| compound | case | functional | remark | lowest-formation-energy charge state with the Fermi level at the valence band edge of 4H-SiC [e] | stable charge state at the CBM of 4H-SiC [e] |
|---|---|---|---|---|---|
| B_C + H near the 4H-SiC/SiO2 interface (polar faces) | 1.3 Å into the 4H-SiC from interface 1, the Si face, (0001), of 4H-SiC against SiO2 | HSE | one site in one model; shallow levels aren't counted; its depth differs with its charge | 1 | 0.00 |
| Si in place of C close to the boundary between the Al2O3 film and the 4H-SiC(0001) substrate | 0.5 Å into the 4H-SiC from interface 2, the C face, (000-1), of 4H-SiC against Al2O3, at a site bonded to 1 O + 3 Si | HISS | one site in one model; shallow levels aren't counted; involves a charge that breaks a bond of the interface's own | 2 | -2 |